GaZrTe (001) surface in #129 / r²SCAN+rVV10 / surface energy 0.46 J/m²
YPdAs in P4/nmm, (001) surface / r²SCAN+rVV10 / surface energy 1.02 J/m²
BaCu2 (0001) surface in #191 / r2SCAN / surface energy 0.81 J/m²
LaH2 in P63mc, (0001) surface / r²SCAN+rVV10 / surface energy 0.63 J/m²
calcium iodide (0001) surface in #164 / r²SCAN+rVV10 / surface energy 0.09 J/m²
ThIrTe (001) surface in #129 / r²SCAN+rVV10 / surface energy 0.34 J/m²
Ni5S8 (0001) surface in #166, no spin / PBE / surface energy 0.28 J/m²
ZnBe2O3 (010) surface in #44 / r2SCAN / surface energy 1.18 J/m²
pyrite-type platinum diphosphide (110) surface in #205 / r²SCAN+rVV10 / surface energy 2.26 J/m²
Li2AuSn in F-43m, (111) surface / PBE / surface energy 0.56 J/m²
AgHg in Pmma, (100) surface / r2SCAN / surface energy 0.57 J/m²
YScS3 in Pnma, (101) surface / r²SCAN+rVV10 / surface energy 0.94 J/m²